First-principles data

With GW (G0W0@r²SCAN), we obtain for ordered CdS0.4Te0.6 (Imm2) a theoretical Eg^dir of 1.306 eV.
Calculations on Zr2CuAs3 (P-4m2) with WC yield a ΔHf of -0.77 eV atom⁻¹.
Calculations on Mo4Ta (I4/m) with DFT-r2SCAN (remark: without LO-TO splitting) yield a highest optical phonon frequency at Γ of 265 cm⁻¹.
Calculations on NbS2 (R-3m) (under 1.5 GPa pressure) with r²SCAN+D3(BJ) yield a V/N of 19.2 A^3/atom.
Calculations on ordered BaGa0.5Al0.5 (R3m) with DFT-r2SCAN yield a unit-cell edge length a of 4.496 Å, a unit-cell parameter c of 27.84 Å, a ρ of 3.795 g/cm3, a mean nearest-neighbour (NN) spacing of 3.071 Å, a minimum distance from Al to its nearest neighbors of 2.596 Å and a largest Al–ligand distance in the first coordination shell of 2.596 Å.
Calculations on Nb4Ni4SiGe3 (I4mm) (-0.75% uniaxial strain along [110]) with optB88-vdW yield a theoretical bandgap of 0.00 eV.
With DFT-r2SCAN, we obtain for GaRe5 (Cmmm) (ε_biax = -1.5% in the (100) plane) a wavenumber of the lowest-lying optical phonon at the Brillouin zone centre (negative if imaginary) of 80.44 cm⁻¹.
With PET-OMat-S (machine-learned potential), we obtain for CuHf4N2S (P-6m2) a V/N of 14.7 A^3/atom.